Crystal & Case & Functional & Remark & Result \\
\hline
a Ge vacancy near the interface of pseudomorphic Si on Si0.75Ge0.25(001) & 7.5 Å into the Si0.75Ge0.25 from interface 1, at a site bonded to 2 Ge + 2 Si & HSE06 & one site in one model; this method missed its lab check & Fermi-contact term A$_{iso}$ for Ge-73, atom of highest spin density, q = -1 -194.3 MHz \\
interstitial O near the interface of SiO2 on Si0.5Ge0.5(001) strained to Si & 1.7 Å into the Si0.5Ge0.5 from interface 1, bonded to 2 Si at charge 0, bonded to 3 Si at charge -2 & HSE06 & one site in one model; its depth differs with its charge; this method missed its lab check & Fermi-contact term A$_{iso}$ for Ge-73, atom of highest spin density, q = -1 -137.0 MHz \\
vacant Ge site near the boundary between GeO$_{2}$ and a Ge(001) substrate & 7.9 Å into Ge from interface 1, 4-fold Ge-coordinated site & HSE06 & one site in one model; this method missed its lab check & Fermi-contact term A$_{iso}$ for Ge-73, atom of highest spin density, q = -1 -132.8 MHz \\
V_Ge near the interface of a pseudomorphic Si$_{0.5}$Ge$_{0.5}$ epilayer on Si(001) & at a depth of 7.7 Å in the Si$_{0.5}$Ge$_{0.5}$ from interface 1, with 3 Ge + 1 Si as nearest neighbors & HSE06 & one site in one model; this method missed its lab check & Fermi-contact term A$_{iso}$ for Ge-73, atom of highest spin density, q = +1 -107.3 MHz \\
vacant Ge site near the boundary between HfO$_{2}$ and a Ge(001) substrate & 4.7 Å inside the Ge from Ge/HfO$_{2}$ interface 1 (top (001) face of Ge), site with 4 bonds to Ge & HSE06 & one site in one model; this method missed its lab check & Fermi-contact term A$_{iso}$ for Ge-73, atom of highest spin density, q = -1 -202.4 MHz \\